Calculated properties

At the LDA level, $\mathrm{V_{As}}$ (q = 0) (next to 3 Al and 1 Ga) in trigonal ordered Ga$_{0.25}$Al$_{0.75}$P$_{0.25}$As$_{0.75}$ in P3m1, #156 (32-atom simulation cell, with respect to the elemental phases) (remark: doubtful: it includes the strain energy of another functional's geometry) shows a defect formation enthalpy ΔH$_{f}$ of 3.89 eV.
According to PBEsol, the (11-20) surface of MgCu2Se2 in R-3m (15.7 Å film) has a surface energy σ of 0.53 J m-2.
According to r2SCAN, orthorhombic SrYCuSTe$_{2}$ in Cmcm, #63 has an E$_{form}$ of -1.59 eV/atom.
At the LDA level, a (110) slab of tetragonal Ag-Zn-Ga compound AgZn$_{2}$Ga in P4/mmm, #123 (thickness t = 9.6 Å) (remark: doubtful) shows a work function φ of 4.53 eV.
According to PBEsol0, K2MgZrS4 in P2/m has a calculated band-gap energy of 2.77 eV.
According to HSE06, rhombohedral ordered Mg$_{0.2}$Zn$_{0.8}$S$_{0.8}$Te$_{0.2}$ in R3m, #160 has a mean atomic volume of 22.2 Å³ per atom.
At the PBEsol level, Sr2CuO2ClBr in I4mm shows a frequency of the lowest Γ-point optical mode (negative values denote imaginary frequencies) of 80.14 cm⁻¹.
According to PBEsol, $\mathrm{S_{Te}}$ in trigonal zirconium copper telluride (Zr$_{6}$CuTe$_{2}$) in P31m, #157 (sublattice concentration 1/12) has a ΔE$_{sub}$ of -0.66 eV.
According to HSE06, the (11-20) Mn2AuN surface in R-3m (5.7 Å thick film) (remark: doubtful: it includes the strain energy of another functional's geometry) has a surface energy σ of 1.12 J m-2.
According to HSE06, $\mathrm{N_{P}}$ (next to 4 Ga) in rhombohedral In$_{2}$Ga$_{4}$P$_{5}$As in R3, #146 (sublattice concentration 1/10) has a calculated maximum gap around the Fermi energy of 0.692 eV and a calculated energy separation between the highest filled and lowest empty states of 0.692 eV.
According to HISS, a (11$\bar{2}$0) slab of rhombohedral actinium gallium fluoride (AcGaF$_{6}$) in R$\bar{3}$m, #166 (thickness t = 10.7 Å) has a valence band maximum below the vacuum level of 11.55 eV.
According to r2SCAN, a (110) slab of tetragonal Ta-W compound Ta$_{5}$W in P4/mmm, #123 (thickness t = 6.9 Å) has a surface energy σ of 2.75 J m-2.
At the r2SCAN level, Al substituting for Ge in orthorhombic Cu2GeSe3 in Imm2 (1 in 5) shows a N(E) within ~0.4 eV of E$_{F}$ of 0.244 states/eV per atom.
According to HSE06, Ga substituting for Tc in SrTcO3 in C2/m (1 in 6) has a calculated maximum gap around the Fermi energy of 1.264 eV and a calculated energy separation between the highest filled and lowest empty states of 1.264 eV.
At the r2SCAN+D3(BJ) level, the (001) surface of Hf5Bi4 in I4/m (3.8 Å film) shows a N(E) within ~0.2 eV of E$_{F}$ of 1.137 states/eV per atom.
According to TM, a thin film exposing the (001) face of Cu-Al compound Cu$_{2}$Al (thickness ≈ 8 Å, indexed as {0001} in the underlying hexagonal cell, Sn substituted for the outermost Al) has a work function φ of 4.23 eV.